crystal  symmetry  theory  me* [m_e]
BiPuCl6  R-3  r2SCAN+rVV10  7.50
C8H7FO2  #14  r2SCAN+rVV10  6.70
chromium vanadate  #4  r2SCAN+U  3.60
Fr3Na(O2)4  #121  r2SCAN meta-GGA  13.00